DFT results

With PBE0-D3(BJ), we obtain for the gas-phase reaction ReO3(OiPr) → ReO3H + Me2CO (remark: not checked against measurements) an enthalpy of reaction at 298 K of 134.9 kJ mol⁻¹ and a ΔS(298 K, 1 bar) for the reaction of 173 J/(mol K).
With RPBE-D3//r²SCAN+rVV10, we obtain for HfCl4 on pristine cubic (bixbyite) Y2O3(111) (coverage 0.52 per nm², intact) (remark: not checked against measurements; at best metastable, as a reacted form is lower in r2SCAN+rVV10) an E_ads (negative for stable adsorption) of -3.24 eV.
Calculations on an O atom (bonded to 2 In and 2 Zn at 2.05 to 2.16 Å) in a-InGaZnO4 obtained at a quenching rate of 270 K ps⁻¹ (defect-free, quenched sample 4) with LAK on r²SCAN geometries (remark: such values missed their lab check; a learned potential made the glass) yield a ¹⁷O QCC (C_Q) of 3.18 MHz.
With r²SCAN, we obtain for the Mn-F pair (Mn on Al's site and F off-centre on a vacant Al site) in Al (aluminium) in Fm-3m, cubic (108-site supercell, 3.41 Å apart, on lattice sites 3.99 Å apart, sharing 2 host neighbours, F beside 3 Al) (remark: this method missed its lab check on indium's pairs in Cu and Ag; may include binding to the vacancy beside F; may not be converged with the k-mesh) a binding energy of the complex (positive if association is favoured) of 0.062 eV.
With ωB97M-V/SMD//B3LYP-D4, we obtain for the first saddle point along the reaction coordinate for Si–Ge cleavage by OH⁻ in water (SiGe modeled as a SiH(GeH3)2-GeH3 cluster) (3 further explicit waters, etchant at 1 mol/L, associative path; at this point: Si-O forms) a Si(central)–Ge(leaving) Wiberg index of 0.97, a central Si atomic charge (IAO) of 0.26 e, a leaving Ge atom charge (IAO) of 0.23 e and a Wiberg index for the partially formed Si-O bond of 0.18.
With r²SCAN + Boltzmann transport with a constant mean free path, we obtain for CaPtSi in P2_1/c, monoclinic (r2SCAN structure, axes b < a < c) (remark: this method missed its lab check; a component's sign depends on the scattering that is assumed; the bands' parts of the mean Hall coefficient nearly cancel, so unequal scattering could change even its sign) a directional mean of the ordinary Hall coefficient for ωcτ ≪ 1 at 295 K (RH < 0 for electrons) of 2.81 ×10⁻¹⁰ m³/C.
With CCSD(T)//ωB97X-D3(BJ), we obtain for non-resonant production of the Lu⁺/I⁻ ion pair by electron impact on gaseous LuI (remark: not checked against measurements) a thermochemical threshold Eth(0 K) of 6.28 eV.
With ωB97M-V//ωB97X-D3(BJ), we obtain for the gas-phase dissociation CoBr(CO)3 → Co(CO)3 + Br (remark: not checked against measurements; a ground state's spin is unsure) a bond cleavage energy at 0 K of 3.04 eV.
Calculations on the reaction O-H* + SiMe3(NMe2) → O-SiMe3* + HNMe2 (first ligand exchange) on α-cristobalite SiO2(101) with 2.4 OSiMe3 and 2.4 OH per nm² (1.63 nm² cell) with r²SCAN+rVV10 yield a ZPE(TS) − ZPE(adsorbed state) of 0.03 eV, a ZPE correction to the apparent activation barrier, measured from the separated reactants of 0.04 eV, a zero-point energy correction to the adsorption energy before reaction of 0.00 eV and a zero-point correction to ΔE_rxn, from the separated reactants to the separated products of 0.06 eV.
Calculations on Li_In in bixbyite diindium trioxide (charge -1, spin 1/2, on the In site with 6 O at a mean 2.19 Å, about C1 symmetry, nucleus: In with 6 O at 2.13 to 2.26 Å, 2.26 Å from the atom with the most spin) with HSE06 (remark: this charge is never the stable one) yield a ¹¹⁵In nuclear quadrupole coupling constant of 179 MHz, an electric field gradient asymmetry parameter of 0.82, a local spin population from Voronoi analysis of -0.006 electrons, a s-projected spin magnetization within the atom's PAW sphere of -0.003 electrons, a spin-up minus spin-down p occupation in the atom's PAW sphere of -0.005 electrons and an integrated d spin density inside the atomic PAW sphere of -0.001 electrons.
Calculations on the dissociation of adsorbed Ta(NH)Cl3 to adsorbed TaCl3 and NH on N-terminated ε-TaN(10-11) with rev-vdW-DF2 (remark: this method puts whole depositions too far uphill) yield a ΔrE for separately adsorbed species of -0.02 eV.
Calculations on Mo–Br bond cleavage in adsorbed MoBr on Mo(321), leaving Mo* and Br* with harmonic transition-state theory on rev-vdW-DF2 (remark: this method missed its lab check on barriers; no saddle, as the path falls straight to the products) yield a log10(k1/s⁻¹), forward step, T = 200 °C of 11.5, a log10(k1/s⁻¹), forward step, T = 300 °C of 11.6, a log10(k1/s⁻¹), forward step, T = 400 °C of 11.7 and a log10(k_rev/s⁻¹) at 300 °C, per site at unit coverages of 11.4.
Calculations on the band of the O-H stretch of hydrogen-bonded OH bonded to two Hf and Mo (one mode per cell) at the reacting site after the step Mo(CO)6 → Mo(CO)5* + CO on hydroxylated (-111) face of monoclinic-phase HfO2 with singly coordinated OH at 2.3 nm⁻² and bridging OH at 2.3 nm⁻² (1.3 nm² cell) with PBEsol (remark: not checked against measurements; the product may have lower forms; rough, from few k-points) yield an absolute IR intensity A per cell (E ∥ surface, both directions summed) of 3300 km/mol.
With HSE06 on r²SCAN geometries, we obtain for an In atom (bonded to 6 O at 2.11 to 2.36 Å) in amorphous In-Ga-Zn oxide (In:Ga:Zn = 1:1:2) (defect-free, quenched sample 1) (remark: such values missed their lab check, which had only other elements; a learned potential made the glass) a C_Q(¹¹⁵In) of -193 MHz.
Calculations on dissociative attachment of an electron to an isolated Mn(C3H5) molecule to give the allyl anion and atomic manganese with PBE0-D3(BJ)//ωB97X-D3(BJ) (remark: not checked against measurements) yield a thermochemical threshold Eth(0 K) of 0.88 eV.
With r²SCAN, we obtain for Heusler YAu2In in Fm-3m (r2SCAN structure) a mean Fermi velocity vF of 9.69 ×10⁵ m/s.
Calculations on the gas-phase ion-pair formation e⁻ + ZnMe(CF3) → ZnMe⁺ + CF3⁻ + e⁻ with CCSD(T)//ωB97X-D3(BJ) (remark: not checked against measurements) yield a thermochemical threshold Eth(0 K) of 8.83 eV.
With r²SCAN+rVV10, we obtain for the reaction Hf-N + H2O → Hf-OH + H-N of one molecule with one Hf-N bond in amorphous Hf2Si2O5N2 (at one 2.08 Å bond picked as typical, with the attacked Hf bonded to 5 O and 2 N, and the leaving N to 1 Si and 2 Hf at angles of 106° and 122° to the bond) (remark: a learned potential made the glass; other bonds change too; the attacked bond doesn't fully break) a ZPE correction to the barrier measured from the separated reactants (free gas and empty glass) of 0.00 eV and a change in zero-point energy on reaction (from the free molecule and the empty glass) of 0.13 eV.
With scalar-relativistic r²SCAN, we obtain for an isolated pair of neutral Pd and I atoms (lowest electronic state found) a ΔE from the lowest to the next-lowest electronic configuration found at R = 2.2 Å of 0.14 eV.
With rev-vdW-DF2, we obtain for the reaction RuCp(CO)* → Ru(Cp)* + CO* on Ru(0001) a stretched Ru-C bond length in the TS geometry (bond breaking) of 3.20 Å, a rigid-slab imaginary frequency at the first-order saddle point, given as a positive number of 13 cm^-1, a net Bader charge on the adsorbate in the activated complex of -0.18 e and a zero-point vibrational energy correction to the forward reaction barrier of -0.01 eV.
Calculations on Ge-doped polar orthorhombic ZrO2 (Pca2₁) with Ge on 6.25% of cation sites ((001) film at +1% biaxial strain, one quasi-random Zr30Ge2O64 cell, lowest unconstrained path found for polarization reversal in 32 formula units) with r²SCAN+rVV10 (remark: not checked against measurements) yield a polarisation switching barrier of 5.8 meV per formula unit.
Calculations on a pair of neutral Mg and Ga atoms in vacuum (lowest electronic state found, relative to the separate atoms) with scalar-relativistic Hartree-Fock (remark: not checked against measurements) yield a V(r = 1.1 Å) of 40.37 eV, a V(r = 1.2 Å) of 27.81 eV, a V(r = 1.3 Å) of 19.78 eV, a V(r = 1.4 Å) of 14.36 eV, a V(r = 1.5 Å) of 10.55 eV and a V(r = 1.6 Å) of 7.775 eV.
With r²SCAN+rVV10, we obtain for BuSH adsorbed on W(110), with half a layer of O in threefold hollows (2×1) (coverage 0.88 per nm², intact) (remark: at best metastable, as a reacted form is lower in r2SCAN+rVV10) a total Bader charge summed over the adsorbate atoms, net of nuclear charge of 0.02 e and a change in work function on adsorption (ΔΦ) of -1.10 eV.
Calculations on the gas-phase dissociative ionization e⁻ + MoCpCl(CO)3 → MoCl(CO)3 + Cp⁺ + 2 e⁻ with B2GP-PLYP-D3(BJ)//ωB97X-D3(BJ) (remark: not checked against measurements) yield a thermochemical threshold Eth(0 K) of 11.84 eV.